* bare Al(111), ordered monolayer of the phosphonic acid C11H23O3P (R-PO(OH)2 → RPO3H* + ½ H2, R = undec-10-enyl), 4.15 molecules per nm², 2 per cell: rev-vdW-DF2 (remark: not checked against measurements) work function of the surface without the monolayer 4.23 eV
* (111) face of bare iridium, ordered monolayer of the phosphonic acid C11H25O3P (R-PO(OH)2 → RPO3H* + ½ H2, R = undecyl), areal density 5.24 nm⁻², 1-molecule supercell: r2SCAN+rVV10 on rev-vdW-DF2 geometries (remark: not checked against measurements) work function of the surface without the monolayer 5.64 eV
* (111) face of bare rhodium, ordered monolayer of the phosphonic acid C6H7O3P (R-PO(OH)2 → RPO3* + H2, R = phenyl), areal density 4.6 nm⁻², 2-molecule supercell: optB88-vdW on rev-vdW-DF2 geometries (remark: not checked against measurements; noisy by about 0.05 eV) work function of the surface without the monolayer 5.47 eV
* (111) face of bare palladium, ordered monolayer of the carboxylic acid C7H6O2 (R-COOH → RCOO* + ½ H2, R = phenyl), areal density 5.09 nm⁻², 2-molecule supercell: BEEF-vdW on rev-vdW-DF2 geometries (remark: not checked against measurements; r2SCAN+rVV10's magnetism here may be an artefact) work function of the surface without the monolayer 5.48 eV